DFT results

Crystal & Space group & Case & Method & Result & experiment \\
\hline
gamma-TiAl & - & at 6 GPa & GGA-PBE & unit-cell parameter a 2.780 Å; unit-cell parameter c 3.999 Å; density ρ 4.022 g/cm³; average nearest-neighbor distance 2.780 Å; minimum first-shell coordination distance d$_{min}$ of Ti 2.780 Å; maximum first-shell bond length around titanium 2.804 Å & TiAl (tetragonal P4/mmm): a = 2.831, c = 4.067 Å (phase in multiphase Ta-doped Ti-Al alloy, XRD Rietveld refinement); TiAl (γ, tetragonal, P4/mmm) at ambient pressure: density = 3.84 g/cm³ \\
orthorhombic ordered Ga$_{0.25}$Sc$_{0.75}$N & Pmm2 & - & GGA-PBE & unit-cell parameter a 3.627 Å; lattice constant b 4.520 Å; unit-cell parameter c 6.373 Å; density ρ 4.141 g/cm³; average nearest-neighbor distance 2.081 Å; minimum first-shell coordination distance d$_{min}$ of Sc 2.073 Å & - \\